1. NaNpCl6 in C2/m: r²SCAN+rVV10 shifted to the HSE06 gap refractive index at 589 nm (perpendicular to the bc plane) 1.93, refractive index at 589 nm (along b) 1.96, refractive index at 589 nm (along c) 1.97
2. Li2CeHgSe4 in P2/m: r²SCAN shifted to the HSE06 gap refractive index at 589 nm (at 17° from a) 2.73, refractive index at 589 nm (at 38° from c) 3.34, refractive index at 589 nm (along b) 3.56
3. C16H12N4S2 in P-1: r²SCAN+rVV10 shifted to the HSE06 gap refractive index at 589 nm (at 31° from a) 1.70, refractive index at 589 nm (at 23° from b) 2.28, refractive index at 589 nm (at 32° from c) 2.45
4. Zn2(AsO4)(OH) in P-1: r²SCAN shifted to the HSE06 gap refractive index at 589 nm (at 48° from c) 1.74, refractive index at 589 nm (at 22° from b) 1.77, refractive index at 589 nm (at 41° from a) 1.77
5. RbPoS3 in P-1: r²SCAN+rVV10 shifted to the HSE06 gap refractive index at 589 nm (at 19° from a) 2.50, refractive index at 589 nm (at 33° from c) 3.09, refractive index at 589 nm (at 25° from b) 3.22
6. KRhTeO6 in P312: r²SCAN shifted to the HSE06 gap refractive index at 589 nm (across c) 2.14, refractive index at 589 nm (along c) 2.12
7. Ag3Bi3ZrSe8 in R-3m: r²SCAN shifted to the HSE06 gap + SOC refractive index at 589 nm (across c) 4.74, refractive index at 589 nm (along c) 4.98
8. ordered KNa0.5Li0.5O in Ibam: r²SCAN shifted to the HSE06 gap refractive index at 589 nm (along a) 1.72, refractive index at 589 nm (along b) 1.73, refractive index at 589 nm (along c) 1.70
9. Rb4LiPu3O12 in Fmm2: r²SCAN shifted to the HSE06 gap refractive index at 589 nm (along a) 2.36, refractive index at 589 nm (along b) 2.25, refractive index at 589 nm (along c) 2.21
10. PH4I in P4/nmm: r²SCAN+rVV10 shifted to the HSE06 gap refractive index at 589 nm (across c) 2.10, refractive index at 589 nm (along c) 2.13
11. RaThSb2 in R-3m: r²SCAN+rVV10 shifted to the HSE06 gap refractive index at 589 nm (across c) 3.46, refractive index at 589 nm (along c) 3.14
12. Nd2OSeF2 in P63/m: r²SCAN shifted to the HSE06 gap refractive index at 589 nm (across c) 2.16, refractive index at 589 nm (along c) 2.28
13. Na4CuAgP2 in C2/m: r²SCAN shifted to the HSE06 gap refractive index at 589 nm (perpendicular to the ab plane) 3.29, refractive index at 589 nm (along b) 2.81, refractive index at 589 nm (along a) 3.81
14. Cs3PaSn2S6 in C2/m: r²SCAN+rVV10 shifted to the HSE06 gap refractive index at 589 nm (perpendicular to the ab plane) 2.42, refractive index at 589 nm (along b) 2.79, refractive index at 589 nm (along a) 2.80
15. CeAc2N3 in Cmc21: r²SCAN shifted to the HSE06 gap refractive index at 589 nm (along a) 2.08, refractive index at 589 nm (along b) 1.98, refractive index at 589 nm (along c) 2.06
16. Cs4Au2O in C2/m: r²SCAN shifted to the HSE06 gap refractive index at 589 nm (at 18° from a) 2.23, refractive index at 589 nm (along b) 2.26, refractive index at 589 nm (at 43° from c) 2.35
17. Cs2NaIF6 in P-1: r²SCAN shifted to the HSE06 gap refractive index at 589 nm (at 14° from c) 1.49, refractive index at 589 nm (at 11° from b) 1.65, refractive index at 589 nm (at 13° from a) 1.65
18. IrSbAs in P21/c: r²SCAN shifted to the HSE06 gap refractive index at 589 nm (along b) 4.79, refractive index at 589 nm (at 20° from c) 4.86, refractive index at 589 nm (at 44° from a) 5.08
19. CaMg2(SO4)3 in P63/m: r²SCAN shifted to the HSE06 gap refractive index at 589 nm (across c) 1.58, refractive index at 589 nm (along c) 1.60
20. SrCuCr2O8 in P-1: r²SCAN shifted to the HSE06 gap refractive index at 589 nm (at 36° from c) 2.15, refractive index at 589 nm (at 53° from a) 2.23, refractive index at 589 nm (at 22° from b) 2.28
21. Na2ScInSi4O12 in C2: r²SCAN shifted to the HSE06 gap refractive index at 589 nm (along c) 1.67, refractive index at 589 nm (along b) 1.68, refractive index at 589 nm (perpendicular to the bc plane) 1.69
22. PbBrCl in R-3m: r²SCAN+rVV10 shifted to the HSE06 gap refractive index at 589 nm (across c) 2.24, refractive index at 589 nm (along c) 2.12
23. Al4SnSe7 in Pmn21: r²SCAN+rVV10 shifted to the HSE06 gap refractive index at 589 nm (along a) 2.58, refractive index at 589 nm (along b) 2.56, refractive index at 589 nm (along c) 2.64
24. Na2V3Br8 in R-3m: r²SCAN+U+rVV10 shifted to the HSE06 gap refractive index at 589 nm (across c) 1.88, refractive index at 589 nm (along c) 1.86